{"compound": "hexagonal K3P (potassium phosphide)", "space_group": "P63/mmc, hexagonal", "system": "(0001) facet, 5.1 Å thick", "method": "DFT (PBEsol)", "remark": "doubtful: it includes the strain energy of another functional's geometry", "surface energy [J/m^2]": 0.2}
{"compound": "FeB-type TiSi", "space_group": "Pnma", "system": "(100) surface, 13.1 Å film", "method": "PET-OMat-S (machine-learned potential)", "surface energy [J/m^2]": 2.3}
{"compound": "monoclinic TaNbAl6", "space_group": "C2/m, monoclinic", "system": "(010) facet, 3.8 Å thick", "method": "DFT (PBEsol)", "surface energy [J/m^2]": 2.2}
{"compound": "rhombohedral Al5P3As2", "space_group": "R3m, rhombohedral", "system": "(11-20) facet, 4.0 Å thick", "method": "SevenNet-0+D3(BJ) (machine-learned potential)", "surface energy [J/m^2]": 0.8}
{"compound": "zinc-blende boron phosphide", "system": "(110) facet, 4.8 Å thick", "method": "PET-OMAD-S (machine-learned potential)", "surface energy [J/m^2]": 2.2}
{"compound": "rhombohedral HfZrCN", "space_group": "R3m, rhombohedral", "system": "(11-20) facet, 8.1 Å thick", "method": "DFT (PBE)", "remark": "doubtful: it includes the strain energy of another functional's geometry", "surface energy [J/m^2]": 3.1}
{"compound": "B2 FeCo", "space_group": "Pm-3m, cubic", "system": "(110) facet, 5.9 Å thick", "method": "DFT (PBEsol)", "surface energy [J/m^2]": 2.7}
{"compound": "TaNbW2Mo2", "space_group": "Amm2", "system": "(010) surface, 9.0 Å film", "method": "SevenNet-0 (machine-learned potential)", "surface energy [J/m^2]": 2.5}
{"compound": "zinc-blende gallium nitride", "space_group": "F-43m, cubic", "system": "(110) facet, 8.0 Å thick", "method": "PET-OMat-S (machine-learned potential)", "surface energy [J/m^2]": 1.7}
{"compound": "Al (aluminum)", "system": "(110) facet, 7.1 Å thick", "method": "PBE+D3(BJ)", "surface energy [J/m^2]": 1.4, "experiment": "Al (Fm-3m): mean surface energy 1.1 J/m² (300 K, approximate)"}
{"compound": "rhombohedral Ga3Ge2", "space_group": "R-3m, rhombohedral", "system": "(10-11) facet, 5.3 Å thick", "method": "DFT (PBE)", "surface energy [J/m^2]": 0.3}
{"compound": "hexagonal WPb2", "space_group": "P6222, hexagonal", "system": "(0001) facet, 7.6 Å thick", "method": "DFT (PBE)", "surface energy [J/m^2]": 0.6}
{"compound": "W (tungsten)", "system": "(111) facet, 16.4 Å thick", "method": "SevenNet-0 (machine-learned potential)", "surface energy [J/m^2]": 4.4, "experiment": "W (Im-3m): mean surface energy 2.9 J/m² (crystal-vapour)"}
{"compound": "rhombohedral NiPd", "space_group": "R-3m, rhombohedral", "system": "(11-20) facet, 6.7 Å thick", "method": "MEAM (force field)", "surface energy [J/m^2]": 1.7}
{"compound": "tetragonal Nb5CN4", "space_group": "I4/m, tetragonal", "system": "(001) facet, 6.6 Å thick", "method": "DFT (r2SCAN)", "remark": "doubtful: it includes the strain energy of another functional's geometry", "surface energy [J/m^2]": 1.4}
{"compound": "tetragonal RuCoAl2", "space_group": "P4/mmm, tetragonal", "system": "(110) facet, 4.1 Å thick", "method": "DFT (PBEsol)", "surface energy [J/m^2]": 2.6}
{"compound": "rhombohedral NaTaO3 (sodium tantalate)", "space_group": "R3c, rhombohedral", "system": "(11-20) facet, 5.5 Å thick", "method": "DFT (PBEsol)", "surface energy [J/m^2]": 0.9}
{"compound": "monoclinic Nb3Mo4", "space_group": "C2/m, monoclinic", "system": "(001) facet, 14.2 Å thick", "method": "DFT-LDA", "remark": "doubtful: it includes the strain energy of another functional's geometry", "surface energy [J/m^2]": 3.5}
{"compound": "monoclinic MgSiO3 (magnesium metasilicate)", "space_group": "C2/m, monoclinic", "system": "(100) facet, 12.6 Å thick", "method": "SevenNet-0 (machine-learned potential)", "surface energy [J/m^2]": 0.1}
{"compound": "rhombohedral CuYOS", "space_group": "R3m, rhombohedral", "system": "(11-20) facet, 11.4 Å thick", "method": "DFT (r2SCAN)", "remark": "doubtful: it includes the strain energy of another functional's geometry", "surface energy [J/m^2]": 1.0}
{"compound": "monoclinic NiZnS4", "space_group": "P21/c, monoclinic", "system": "(010) facet, 11.4 Å thick", "method": "DFT (r2SCAN)", "surface energy [J/m^2]": 0.3}
{"compound": "rhombohedral ZrHfC2", "space_group": "R-3m, rhombohedral", "system": "(10-10) facet, 4.7 Å thick", "method": "DFT (PBEsol)", "surface energy [J/m^2]": 4.2}
{"compound": "orthorhombic WMo2Si6", "space_group": "C222, orthorhombic", "system": "(001) facet, 6.6 Å thick", "method": "DFT (r2SCAN)", "surface energy [J/m^2]": 2.1}
{"compound": "FeCoB2", "space_group": "Amm2", "system": "(010) surface, 5.7 Å film", "method": "SevenNet-l3i5 (machine-learned potential)", "surface energy [J/m^2]": 2.7}
{"compound": "rhombohedral TlBiSe2 (thallium bismuth selenide)", "space_group": "R-3m, rhombohedral", "system": "(11-20) facet, 8.6 Å thick", "method": "DFT (PBEsol)", "remark": "doubtful: it includes the strain energy of another functional's geometry", "surface energy [J/m^2]": 0.3}
{"compound": "hcp iridium", "space_group": "P63/mmc, hexagonal", "system": "(10-10) facet, 14.1 Å thick", "method": "WC", "remark": "doubtful: it includes the strain energy of another functional's geometry", "surface energy [J/m^2]": 2.6}
{"compound": "Ti2C", "space_group": "Fd-3m", "system": "(001) surface, 6.4 Å film", "method": "MACE-MPA-0 (machine-learned potential)", "surface energy [J/m^2]": 2.2}
{"compound": "InAlPSb", "space_group": "P3m1", "system": "(11-20) surface, 4.3 Å film", "method": "PET-OMAD-S (machine-learned potential)", "surface energy [J/m^2]": 0.4}
{"compound": "tetragonal HfO2 (hafnium oxide)", "space_group": "P42/nmc, tetragonal", "system": "(100) facet, 16.0 Å thick", "method": "DFT (PBEsol)", "surface energy [J/m^2]": 1.4}
{"compound": "In2Ga2AlAs5", "space_group": "Imm2", "system": "(100) surface, 8.2 Å film", "method": "PET-OMAD-S (machine-learned potential)", "surface energy [J/m^2]": 0.6}
{"compound": "YOCl", "space_group": "P4/nmm", "system": "(101) surface, 9.9 Å film", "method": "DFT-LDA", "surface energy [J/m^2]": 1.2}
{"compound": "Cu3In2AlO6", "space_group": "C2/m", "system": "(100) surface, 7.1 Å film", "method": "DFT (PBE)", "surface energy [J/m^2]": 1.6}